Simulation summary

Sb2ScFeO6 (space group R3m) by DFT-LDA (remark: not the ground state) => hole mass (harmonic mean over directions) 1.229 m_e, largest spin moment on one atom 4.085 μB
SiSSe (space group No. 156), two-dimensional (2D) nanosheet, N = 2 layers by r2SCAN+D3(BJ) => electron effective mass 0.26 m_e
InGaS2 (space group Pmn21), neutral S vacancy (next to 3 In), 32-atom cell by HSE06@PBE (remark: doubtful) => calculated widest gap near the Fermi level 1.203 eV, calculated gap between filled and empty levels 1.203 eV
In4AlAsP3Sb (space group No. 1) by DFT (PBEsol) => mean distance from As to its 4 nearest neighbours 2.594 Å
LiCrAsBr (space group P3m1), neutral As vacancy, 36-atom cell by PBE+U => net spin moment of the cell 30 μB, largest spin moment on one atom 3.970 μB
HfZrO4 (110) surface (space group No. 88), 3.6-Å-thick slab by DFT (PBEsol) => surface energy 0.99 J/m2
alpha-ZrSi (010) surface, 5.7-Å-thick slab by DFT (PBE) => density of states within about 0.2 eV of the Fermi level 0.415 states/eV per atom
ZnCdTe2 (space group No. 115) by LDA (VWN) (remark: doubtful: it includes the strain energy of another functional's geometry) => energy of mixing from CdTe and ZnTe in the F-43m structure 10.72 meV/atom